Task: estimate the r2SCAN+rVV10 result for single Cr atom on free-standing graphene with a C monovacancy (at the transition state for crossing the sheet).
Answer: magnitude of z relative to the sheet midplane 0.37 Å, atoms-in-molecules (AIM) charge on Cr 1.20 e, atomic moment of chromium by Hirshfeld analysis 2.39 Bohr magnetons, total spin moment M_tot 2 Bohr magnetons, distance of closest approach between Cr and C atoms 1.76 Å and sheet deformation energy 2.44 eV

Task: estimate the r2SCAN+rVV10 result for free-standing monolayer 1H-MoS₂ with three empty S columns encircling one ring and one adsorbed Ni atom (at the transition state for crossing the sheet).
Answer: magnitude of z relative to the sheet midplane 0.11 Å, atoms-in-molecules (AIM) charge on Ni -0.49 e, atomic moment of nickel by Hirshfeld analysis 0.14 Bohr magnetons, total spin moment M_tot 0 Bohr magnetons, distance of closest approach between Ni and Mo atoms 2.20 Å and sheet deformation energy 0.99 eV

Q: What does r2SCAN+rVV10 give for one W atom on free-standing graphene with a divacancy whose 4 rim atoms are replaced by O (at its deepest site) (remark: a lower state that displaces an atom of the sheet isn't counted)?
A: The magnitude of z relative to the sheet midplane is 0.24 Å, the atoms-in-molecules (AIM) charge on W is 1.83 e, the atomic moment of tungsten by Hirshfeld analysis is 1.73 Bohr magnetons, the total spin moment M_tot is 2 Bohr magnetons, the distance of closest approach between W and O atoms is 1.93 Å and the distance of closest approach between W and C atoms is 2.15 Å.

Task: estimate the r2SCAN+rVV10 result for a single Co adatom on suspended graphene containing a H-passivated divacancy, one H on each of its 4 edge atoms (at the preferred binding site).
Answer: magnitude of z relative to the sheet midplane 0.33 Å, atoms-in-molecules (AIM) charge on Co 0.66 e, distance of closest approach between Co and H atoms 1.60 Å and distance of closest approach between Co and C atoms 1.97 Å

Q: What does r2SCAN+rVV10 give for single Na atom on free-standing ML 1H-MoS₂ with one empty S column (at the transition state for crossing the sheet)?
A: The magnitude of z relative to the sheet midplane is 0.00 Å, the atoms-in-molecules (AIM) charge on Na is 0.74 e, the atomic moment of sodium by Hirshfeld analysis is 0.01 Bohr magnetons, the total spin moment M_tot is 1 Bohr magnetons, the distance of closest approach between Na and Mo atoms is 2.42 Å and the sheet deformation energy is 4.59 eV.

Task: estimate the r2SCAN+rVV10 result for one Ga atom on free-standing pristine monolayer GaSe (at the transition state for passing through).
Answer: magnitude of z relative to the sheet midplane 2.94 Å, atoms-in-molecules (AIM) charge on Ga 0.41 e, atomic moment of gallium by Hirshfeld analysis 0.34 Bohr magnetons, total spin moment M_tot 1 Bohr magnetons, distance of closest approach between Ga and Se atoms 2.31 Å and shortest Ga-Ga distance 2.47 Å

Task: estimate the r2SCAN+rVV10 result for one V atom on free-standing monolayer 1T-HfS2 with two S vacancies, one in each face and as close as they can be (at the transition state for passing through).
Answer: magnitude of z relative to the sheet midplane 0.01 Å, atoms-in-molecules (AIM) charge on V 0.78 e, distance of closest approach between V and S atoms 2.45 Å, distance of closest approach between V and Hf atoms 2.80 Å and sheet deformation energy 1.68 eV

Q: What does r2SCAN+rVV10 give for an isolated Pd atom on suspended defect-free single-layer h-BN, strained 2% biaxially in tension (in its adsorbed configuration) (remark: this method missed its lab check)?
A: The magnitude of z relative to the sheet midplane is 2.06 Å.

Task: estimate the r2SCAN+rVV10 result for In adatom on freestanding h-BN (monolayer) with a four-atom pore, made by removing one N and its three neighbours, with each of the 6 rim atoms capped by a single H (in its adsorbed configuration) (remark: this method missed its lab check).
Answer: magnitude of z relative to the sheet midplane 2.82 Å

Q: What does r2SCAN+rVV10 give for single Ti atom on freestanding pristine monolayer PtSe₂ in the 1T phase (at the transition state for crossing the sheet)?
A: The magnitude of z relative to the sheet midplane is 1.05 Å, the atoms-in-molecules (AIM) charge on Ti is 1.63 e, the atomic moment of titanium by Hirshfeld analysis is 0.00 Bohr magnetons, the total spin moment M_tot is 0 Bohr magnetons, the distance of closest approach between Ti and Se atoms is 2.42 Å and the distance of closest approach between Ti and Pt atoms is 2.48 Å.

Q: What does r2SCAN+rVV10 give for one Li atom on free-standing pristine monolayer 1H-MoS2 (at the transition state for passing through)?
A: The magnitude of z relative to the sheet midplane is 0.00 Å, the atoms-in-molecules (AIM) charge on Li is 0.80 e, the atomic moment of lithium by Hirshfeld analysis is 0.03 Bohr magnetons, the total spin moment M_tot is 1 Bohr magnetons, the distance of closest approach between Li and Mo atoms is 2.16 Å and the distance of closest approach between Li and S atoms is 2.33 Å.

Task: estimate the r2SCAN+rVV10 result for isolated Sb atom on free-standing monolayer 1H-MoS₂ with one Re-for-Mo substitution (in its adsorbed configuration) (remark: this method missed its lab check).
Answer: magnitude of z relative to the sheet midplane 3.88 Å

Q: What does r2SCAN+rVV10 give for lone V atom on substrate-free pristine single-layer graphene (at the transition state for crossing the sheet)?
A: The magnitude of z relative to the sheet midplane is 0.24 Å, the atoms-in-molecules (AIM) charge on V is 1.53 e, the atomic moment of vanadium by Hirshfeld analysis is 1.32 Bohr magnetons, the total spin moment M_tot is 1 Bohr magnetons, the distance of closest approach between V and C atoms is 1.89 Å and the sheet deformation energy is 13.05 eV.

Q: What does r2SCAN+rVV10 give for one rhenium atom on an unsupported, defect-free monolayer of 1H-MoTe₂ (at the transition state for crossing the sheet)?
A: The magnitude of z relative to the sheet midplane is 2.64 Å, the atoms-in-molecules (AIM) charge on Re is 0.01 e, the atomic moment of rhenium by Hirshfeld analysis is 2.00 Bohr magnetons, the total spin moment M_tot is 3 Bohr magnetons, the distance of closest approach between Re and Te atoms is 2.51 Å and the distance of closest approach between Re and Mo atoms is 2.64 Å.

Task: estimate the r2SCAN+rVV10 result for single Ca atom on freestanding pristine monolayer HfS₂ in the 1T phase (in its adsorbed configuration) (remark: this method missed its lab check).
Answer: magnitude of z relative to the sheet midplane 3.01 Å

Task: estimate the r2SCAN+rVV10 result for single Al atom on freestanding pristine monolayer PtSe₂ in the 1T phase (at the preferred binding site).
Answer: magnitude of z relative to the sheet midplane 0.76 Å, atoms-in-molecules (AIM) charge on Al 2.23 e, atomic moment of aluminum by Hirshfeld analysis 0.01 Bohr magnetons, total spin moment M_tot 1 Bohr magnetons, distance of closest approach between Al and Pt atoms 2.35 Å and distance of closest approach between Al and Se atoms 2.40 Å

Task: estimate the r2SCAN+rVV10 result for a single Al adatom on suspended graphene containing a H-passivated divacancy, one H on each of its 4 edge atoms (in its adsorbed configuration) (remark: this method missed its lab check).
Answer: magnitude of z relative to the sheet midplane 1.94 Å

Q: What does r2SCAN+rVV10 give for one Br atom on free-standing graphene with a six-atom hole (one ring) whose 6 rim atoms are replaced by O (at the transition state for passing through)?
A: The separation from the middle plane of the host sheet is 0.00 Å, the partial charge on Br (Bader) is -0.08 e, the magnetic moment in the PAW sphere of Br is 0.61 μB, the d_min(guest Br–sheet O) is 2.84 Å, the largest shift in position of a sheet atom is 0.04 Å and the deformation energy E_def of the sheet is 0.04 eV.

Task: estimate the r2SCAN+rVV10 result for one Nb atom on free-standing pristine hexagonal bilayer SiO2 (where it lands) (remark: this method missed its lab check).
Answer: magnitude of z relative to the sheet midplane 4.55 Å

Q: What does r2SCAN+rVV10 give for Pt single atom on pristine GaS monolayer, free-standing (in its adsorbed configuration) (remark: this method missed its lab check)?
A: The magnitude of z relative to the sheet midplane is 2.44 Å.

Q: What does r2SCAN+rVV10 give for single Co atom on freestanding pristine monolayer PtS₂ in the 1T phase (in its adsorbed configuration) (remark: this method missed its lab check)?
A: The magnitude of z relative to the sheet midplane is 2.52 Å.

Q: What does r2SCAN+rVV10 give for single Sn atom on free-standing ML 1H-MoSe₂ with one empty Se column (at the transition state for crossing the sheet)?
A: The magnitude of z relative to the sheet midplane is 1.13 Å, the atoms-in-molecules (AIM) charge on Sn is 0.05 e, the atomic moment of tin by Hirshfeld analysis is 0.00 Bohr magnetons, the total spin moment M_tot is 0 Bohr magnetons, the distance of closest approach between Sn and Mo atoms is 2.61 Å and the sheet deformation energy is 4.03 eV.

Task: estimate the rev-vdW-DF2 result for one Pt atom on free-standing monolayer 1H-TaS2 with one Ta vacancy (at the transition state for passing through).
Answer: magnitude of z relative to the sheet midplane 0.00 Å, atoms-in-molecules (AIM) charge on Pt 0.06 e, atomic moment of platinum by Hirshfeld analysis 0.00 Bohr magnetons, total spin moment M_tot 0 Bohr magnetons, distance of closest approach between Pt and S atoms 2.39 Å and distance of closest approach between Pt and Ta atoms 2.89 Å